First-principles data

r²SCAN with half a core hole predicts that an O atom (neighbours Ga at 1.88 Å (which has 4 O), Ga at 1.93 Å (4 O), In at 2.12 Å (6 O); 2.1 Å from the defect) at an O vacancy (charge +2; the missing O was bonded to 3 In and 1 Ga; nearest metals Ga at 2.3 Å, In at 2.3 Å, In at 2.4 Å, In at 2.7 Å and Ga at 2.9 Å) in In-Ga-O in the amorphous phase (In:Ga at. ratio 1:2) (broadening width 1 eV, energies corrected to reproduce the experimental peak in ZnO) (remark: such values missed their lab check; a learned potential made the glass) has an O K-edge absorption threshold (taken at a cross-section of 0.25 Mb) of 532.39 eV, an absorption-weighted mean photon energy ⟨E⟩ at the O K edge from 528 to 548 eV of 538.88 eV, an E_peak (O K-edge XAS, peak 1 of 2) of 534.8 eV and an absorption peak position E_peak at the O K edge (peak 2 of 2) of 538.8 eV. r²SCAN with half a core hole predicts that an O atom (neighbours Zn at 1.91 Å (which has 4 O), Zn at 1.91 Å (4 O), In at 2.02 Å (5 O)) in amorphous indium gallium zinc oxide with an atomic ratio of In:Ga:Zn = 2:1:3 (sample 5, generated by quenching, no defect introduced, smeared by 1 eV, energy axis anchored to the peak position measured for ZnO) (remark: such values missed their lab check; a learned potential made the glass) has an O K-edge absorption threshold (taken at a cross-section of 0.25 Mb) of 531.52 eV, an absorption-weighted mean photon energy ⟨E⟩ at the O K edge from 528 to 548 eV of 538.60 eV, an E_peak (O K-edge XAS, peak 1 of 3) of 534.2 eV, an absorption peak position E_peak at the O K edge (peak 2 of 3) of 536.7 eV and an O K-edge absorption peak energy (3rd of 3 peaks) of 542.3 eV. LAK with a full core hole on r²SCAN geometries predicts that the O atom (of those within 4 Å) whose 1s level changes most at an O vacancy (charge +2) in a-InGaZnO₄ (remark: such values missed their lab check; a learned potential made the glass; some sites include a lasting rearrangement of the glass) has a mean O K-edge absorption onset over the 3 sites bonded to 3 In (cross-section threshold 0.25 Mb, 1 eV broadening, calibrated to the measured ZnO peak) of 531.08 eV, a site-averaged oxygen K-edge X-ray absorption onset for the 7 atoms bound to 1 indium and 2 gallium (taken at 0.25 Mb after 1 eV broadening and calibration to the experimental peak of ZnO) of 532.15 eV and an O K-edge onset for O bonded to 1 In + 1 Ga + 1 Zn (σ = 0.25 Mb, 1 eV broadening, calibrated to expt. ZnO peak, avg. of 8 sites) of 531.59 eV. r²SCAN with half a core hole predicts that an O atom (neighbours Ga at 1.86 Å (which has 4 O), Ga at 1.87 Å (4 O), In at 2.20 Å (6 O)) in amorphous indium gallium zinc oxide with an atomic ratio of In:Ga:Zn = 2:3:1 (sample 6, generated by quenching, no defect introduced, smeared by 1 eV, energy axis anchored to the peak position measured for ZnO) (remark: such values missed their lab check; a learned potential made the glass) has an O K-edge absorption threshold (taken at a cross-section of 0.25 Mb) of 532.58 eV, an absorption-weighted mean photon energy ⟨E⟩ at the O K edge from 528 to 548 eV of 538.66 eV and an energy of the absorption maximum in the single-peaked O K-edge spectrum of 536.0 eV. LAK with a full core hole on r²SCAN geometries gives an O atom (neighbours In at 2.12 Å (which has 6 O), In at 2.16 Å (6 O), In at 2.17 Å (6 O), In at 2.26 Å (5 O)) in amorphous In-Ga-Zn oxide (In:Ga:Zn = 4:1:1) (defect-free, quenched sample 5, 1 eV broadening, energy scale calibrated to ZnO's measured peak) (remark: such values missed their lab check; a learned potential made the glass) an O K-edge absorption threshold (taken at a cross-section of 0.25 Mb) of 531.68 eV, an absorption-weighted mean photon energy ⟨E⟩ at the O K edge from 528 to 548 eV of 538.10 eV, an E_peak (O K-edge XAS, peak 1 of 2) of 533.2 eV and an absorption peak position E_peak at the O K edge (peak 2 of 2) of 538.4 eV. r²SCAN with half a core hole gives an O atom (neighbours Ga at 1.90 Å (which has 6 O), Ga at 1.92 Å (5 O), Zn at 2.09 Å (4 O), Ga at 2.13 Å (6 O)) in amorphous Ga-Zn oxide (Ga:Zn = 5:1) (defect-free, quenched sample 7, 1 eV broadening, energy scale calibrated to ZnO's measured peak) (remark: such values missed their lab check; a learned potential made the glass) an O K-edge absorption threshold (taken at a cross-section of 0.25 Mb) of 532.81 eV, an absorption-weighted mean photon energy ⟨E⟩ at the O K edge from 528 to 548 eV of 539.51 eV, an E_peak (O K-edge XAS, peak 1 of 2) of 535.2 eV and an absorption peak position E_peak at the O K edge (peak 2 of 2) of 540.1 eV. LAK with a full core hole on r²SCAN geometries predicts that an O atom (of a hydroxyl; neighbours In at 2.19 Å (which has 6 O), In at 2.23 Å (6 O), In at 2.40 Å (5 O); H at 0.980 Å; 0.98 Å from the defect) at interstitial H (charge +1; as a hydroxyl; nearest metals In at 2.6 Å, In at 2.6 Å, In at 2.9 Å, In at 3.2 Å and Ga at 3.4 Å) in In-Ga-O in the amorphous phase (In:Ga at. ratio 2:1) (broadening width 1 eV, energies corrected to reproduce the experimental peak in ZnO) (remark: such values missed their lab check; a learned potential made the glass) has an O K-edge absorption threshold (taken at a cross-section of 0.25 Mb) of 533.72 eV, an absorption-weighted mean photon energy ⟨E⟩ at the O K edge from 528 to 548 eV of 538.97 eV, an E_peak (O K-edge XAS, peak 1 of 2) of 536.1 eV and an absorption peak position E_peak at the O K edge (peak 2 of 2) of 538.4 eV. r²SCAN with half a core hole gives an O atom (neighbours Ga at 1.85 Å (which has 4 O), Ga at 1.88 Å (4 O), Ga at 1.89 Å (5 O); 3.83 Å from the defect) at an O vacancy (charge +2; the missing O was bonded to 1 In and 2 Ga; nearest metals Ga at 2.1 Å, In at 2.1 Å, Ga at 2.6 Å, Ga at 3.0 Å and In at 3.5 Å) in amorphous indium gallium zinc oxide with an atomic ratio of In:Ga:Zn = 1:4:1 (broadening width 1 eV, energies corrected to reproduce the experimental peak in ZnO) (remark: such values missed their lab check; a learned potential made the glass) an O K-edge absorption threshold (taken at a cross-section of 0.25 Mb) of 533.13 eV, an absorption-weighted mean photon energy ⟨E⟩ at the O K edge from 528 to 548 eV of 539.57 eV, an E_peak (O K-edge XAS, peak 1 of 3) of 535.7 eV, an absorption peak position E_peak at the O K edge (peak 2 of 3) of 539.1 eV and an O K-edge absorption peak energy (3rd of 3 peaks) of 543.9 eV. r²SCAN with a full core hole gives an O atom (neighbours Zn at 1.85 Å (which has 3 O), Ga at 1.96 Å (5 O), Zn at 1.98 Å (4 O), Zn at 2.10 Å (4 O); 3.27 Å from the defect) at an O vacancy (charge 0; the missing O was bonded to 4 Zn; nearest metals Zn at 1.6 Å, Zn at 1.8 Å, Zn at 1.9 Å, Zn at 2.6 Å and Ga at 3.5 Å) in amorphous indium gallium zinc oxide with an atomic ratio of In:Ga:Zn = 1:3:6 (broadening width 1 eV, energies corrected to reproduce the experimental peak in ZnO) (remark: such values missed their lab check; a learned potential made the glass) an O K-edge absorption threshold (taken at a cross-section of 0.25 Mb) of 532.01 eV, an absorption-weighted mean photon energy ⟨E⟩ at the O K edge from 528 to 548 eV of 539.28 eV, an E_peak (O K-edge XAS, peak 1 of 3) of 534.1 eV, an absorption peak position E_peak at the O K edge (peak 2 of 3) of 539.9 eV and an O K-edge absorption peak energy (3rd of 3 peaks) of 544.0 eV. r²SCAN with a full core hole predicts that an O atom (neighbours Ga at 1.93 Å (which has 5 O), Ga at 1.94 Å (5 O), Zn at 2.04 Å (5 O), In at 2.16 Å (5 O)) in amorphous indium gallium zinc oxide with an atomic ratio of In:Ga:Zn = 1:3:2 (sample 7, generated by quenching, no defect introduced, smeared by 1 eV, energy axis anchored to the peak position measured for ZnO) (remark: such values missed their lab check; a learned potential made the glass) has an O K-edge absorption threshold (taken at a cross-section of 0.25 Mb) of 532.61 eV, an absorption-weighted mean photon energy ⟨E⟩ at the O K edge from 528 to 548 eV of 538.97 eV, an E_peak (O K-edge XAS, peak 1 of 3) of 535.0 eV, an absorption peak position E_peak at the O K edge (peak 2 of 3) of 540.0 eV and an O K-edge absorption peak energy (3rd of 3 peaks) of 542.6 eV. LAK with a full core hole on r²SCAN geometries gives an O atom (neighbours Ga at 1.83 Å (which has 4 O), Ga at 1.87 Å (4 O), Zn at 2.03 Å (4 O)) in Ga-Zn-O in the amorphous phase (Ga:Zn at. ratio 1:2) (sample 6, generated by quenching, no defect introduced, smeared by 1 eV, energy axis anchored to the peak position measured for ZnO) (remark: such values missed their lab check; a learned potential made the glass) an O K-edge absorption threshold (taken at a cross-section of 0.25 Mb) of 532.51 eV, an absorption-weighted mean photon energy ⟨E⟩ at the O K edge from 528 to 548 eV of 538.38 eV, an E_peak (O K-edge XAS, peak 1 of 2) of 534.8 eV and an absorption peak position E_peak at the O K edge (peak 2 of 2) of 544.1 eV. r²SCAN with a full core hole gives an O atom (neighbours Ga at 1.78 Å (which has 4 O), Ga at 1.86 Å (5 O); 2.41 Å from the defect) at an O vacancy (charge +2; the missing O was bonded to 3 Ga; nearest metals Ga at 1.9 Å, Ga at 2.2 Å, Ga at 2.8 Å, Ga at 3.0 Å and Ga at 3.3 Å) in In-Ga-O in the amorphous phase (In:Ga at. ratio 1:5) (broadening width 1 eV, energies corrected to reproduce the experimental peak in ZnO) (remark: such values missed their lab check; a learned potential made the glass; includes a lasting rearrangement of the glass) an O K-edge absorption threshold (taken at a cross-section of 0.25 Mb) of 531.89 eV, an absorption-weighted mean photon energy ⟨E⟩ at the O K edge from 528 to 548 eV of 538.23 eV, an E_peak (O K-edge XAS, peak 1 of 4) of 534.1 eV, an absorption peak position E_peak at the O K edge (peak 2 of 4) of 537.4 eV, an O K-edge absorption peak energy (3rd of 4 peaks) of 541.3 eV and an oxygen K-edge absorption peak energy (4th of 4 peaks) of 543.7 eV. r²SCAN with half a core hole predicts that an O atom (neighbours In at 2.12 Å (which has 5 O), In at 2.12 Å (6 O), In at 2.18 Å (6 O), Zn at 2.32 Å (5 O)) in In-Zn-O in the amorphous phase (In:Zn at. ratio 5:1) (sample 7, generated by quenching, no defect introduced, smeared by 1 eV, energy axis anchored to the peak position measured for ZnO) (remark: such values missed their lab check; a learned potential made the glass) has an O K-edge absorption threshold (taken at a cross-section of 0.25 Mb) of 531.37 eV, an absorption-weighted mean photon energy ⟨E⟩ at the O K edge from 528 to 548 eV of 538.37 eV, an E_peak (O K-edge XAS, peak 1 of 4) of 533.9 eV, an absorption peak position E_peak at the O K edge (peak 2 of 4) of 538.5 eV, an O K-edge absorption peak energy (3rd of 4 peaks) of 540.6 eV and an oxygen K-edge absorption peak energy (4th of 4 peaks) of 545.3 eV. r²SCAN with a full core hole gives an O atom (neighbours Zn at 1.90 Å (which has 3 O), Zn at 1.94 Å (4 O), Zn at 1.98 Å (4 O), Zn at 2.03 Å (4 O); 3.02 Å from the defect) at an O vacancy (charge 0; the missing O was bonded to 1 In and 3 Zn; nearest metals In at 2.1 Å, Zn at 2.2 Å, Zn at 2.5 Å, Zn at 2.7 Å and Zn at 3.1 Å) in In-Zn-O in the amorphous phase (In:Zn at. ratio 1:5) (broadening width 1 eV, energies corrected to reproduce the experimental peak in ZnO) (remark: such values missed their lab check; a learned potential made the glass; it may ionize in a larger cell) an O K-edge absorption threshold (taken at a cross-section of 0.25 Mb) of 531.96 eV, an absorption-weighted mean photon energy ⟨E⟩ at the O K edge from 528 to 548 eV of 538.69 eV and an energy of the absorption maximum in the single-peaked O K-edge spectrum of 537.7 eV. LAK with a full core hole on r²SCAN geometries gives an O atom (neighbours Ga at 1.92 Å (which has 4 O), Ga at 2.00 Å (5 O), In at 2.32 Å (6 O), In at 2.34 Å (6 O); 2.5 Å from the defect) at an O vacancy (charge +2; the missing O was bonded to 3 In and 1 Ga; nearest metals In at 2.0 Å, In at 2.0 Å, Ga at 2.2 Å, In at 2.6 Å and Ga at 3.7 Å) in In-Ga-O in the amorphous phase (In:Ga at. ratio 3:1) (broadening width 1 eV, energies corrected to reproduce the experimental peak in ZnO) (remark: such values missed their lab check; a learned potential made the glass) an O K-edge absorption threshold (taken at a cross-section of 0.25 Mb) of 532.06 eV, an absorption-weighted mean photon energy ⟨E⟩ at the O K edge from 528 to 548 eV of 538.32 eV, an E_peak (O K-edge XAS, peak 1 of 2) of 533.8 eV and an absorption peak position E_peak at the O K edge (peak 2 of 2) of 538.7 eV. r²SCAN with half a core hole predicts that an O atom (neighbours Zn at 2.04 Å (which has 4 O), In at 2.14 Å (6 O), In at 2.15 Å (5 O), In at 2.17 Å (5 O)) in In-Zn-O in the amorphous phase (In:Zn at. ratio 2:1) (sample 5, generated by quenching, no defect introduced, smeared by 1 eV, energy axis anchored to the peak position measured for ZnO) (remark: such values missed their lab check; a learned potential made the glass) has an O K-edge absorption threshold (taken at a cross-section of 0.25 Mb) of 531.53 eV, an absorption-weighted mean photon energy ⟨E⟩ at the O K edge from 528 to 548 eV of 538.85 eV, an E_peak (O K-edge XAS, peak 1 of 4) of 533.3 eV, an absorption peak position E_peak at the O K edge (peak 2 of 4) of 535.1 eV, an O K-edge absorption peak energy (3rd of 4 peaks) of 540.5 eV and an oxygen K-edge absorption peak energy (4th of 4 peaks) of 547.1 eV.